First-principles data

aqueous species Ce(C6H4O2)2(H2O)4⁻, dodecahedral, doublet, ligand bound by 4 phenolic O; ligand, in any protonation state: catecholate | B3LYP-D4/C-PCM with 12 explicit outer waters | mean Ce–O(phenolic) bond length 2.458 Å | ⟨r(Ce–OH2)⟩ 2.700 Å | hydrogen-bond number NHB (donor: solute, acceptor: outer waters) 7 | number of hydrogen bonds accepted from outer-sphere water molecules 10